Simulation summary

compound; case; functional; remark; ν̃_harm [cm^-1]
SiO₂(101) (α-cristobalite, 4.9 single silanols/nm²); band of the Hf-O stretch of O bonded to Hf and Ta (one mode per cell) at the reacting site after the step Ta-O-H* + HfCl4 → Ta-O-HfCl3* + HCl (earlier: TaCl5 binds at O-H and loses Cl as HCl, then H2O replaces the grafted group's Cl with OH, releasing HCl (four times)), in-plane cell area of 1.6 nm²; r2SCAN+rVV10; "such values missed their lab check in r2SCAN+rVV10; the product may have lower forms"; 613